According to PET-MAD-S 1.6 (machine-learned potential), Ac4Se3STe2 in Cm has a mean atomic volume of 36 Å³/atom.
At the HSE06+D3(BJ) level, rhombohedral La2SeF2Cl2 in R-3m, no. 166 (+1.2% strain applied along the [1-100] axis) shows a mean atomic volume of 22 Å³/atom.